Simulation summary

At the r2SCAN with HSE06 band edges + a polaron self-interaction correction level, K replacing Hf in hafnium zirconate (HfZrO4) (space group P2_1) (an ordered alloy) (remark: a charge may not be stable; such peaks were too low in GaN) shows an emission peak if radiative (electron capture at charge -2) of 2.63 eV.
At the r2SCAN with HSE06 band edges level, Zn in an interstitial position in luzonite AlGa3As4 (space group P-43m) (an ordered alloy) (remark: a lower state may be missing; such peaks were too low in GaN) shows an emission peak if radiative (hole capture at charge +1) of 0.81 eV.
According to r2SCAN with HSE06 band edges, Ni on Sn's site in Zn2SnO4 (space group P4122) (remark: such peaks were too low in GaN; this method missed its lab check on levels) has an emission peak if radiative (hole capture at charge -1) of 1.43 eV.
According to r2SCAN with HSE06 band edges + a polaron self-interaction correction, Zr on Al's site in InAlP2 (space group P-4m2) (remark: such peaks were too low in GaN; this method missed its lab check on levels) has an emission peak if radiative (hole capture at charge 0) of 1.32 eV.
At the r2SCAN with HSE06 band edges + a polaron self-interaction correction level, Bi replacing Ba in rhombohedral barium metatitanate (space group R3m) (remark: such peaks were too low in GaN) shows an emission peak if radiative (hole capture at charge 0) of 3.00 eV.
According to r2SCAN with HSE06 band edges, Mn in an interstitial position in tetragonal lead(II) titanate (remark: a lower state may be missing; such peaks were too low in GaN) has an emission peak if radiative (hole capture at charge +2) of 1.18 eV.
At the r2SCAN+rVV10 with HSE06 band edges level, Ge replacing Mg in ZnMgSe2 (space group P-4m2) (an ordered alloy) (remark: such peaks were too low in GaN) shows an emission peak if radiative (hole capture at charge 0) of 1.18 eV.